At the PBEsol level, tetragonal Ba2PbSrO4 [No. 123] (remark: doubtful: the cell and its end members may not have kept one structure) shows an energy of mixing from Ba3SrO4 and Pb3SrO4 in the Pm-3m structure of -17.17 meV/atom.